{"formula": "RuAg3I2Cl6", "sg": "C2/m", "xc": "r2SCAN+rVV10", "4d orbital population per Ag atom (occupied states)": 9.8, "mean energy of the filled silver 4d states measured from the Fermi level [eV]": -3.00, "4d orbital population per Ru atom (occupied states)": 6.3, "mean energy of the filled ruthenium 4d states measured from the Fermi level [eV]": -3.51, "5p orbital population per I atom (occupied states)": 5.3, "mean energy of the filled iodine 5p states measured from the Fermi level [eV]": -2.14}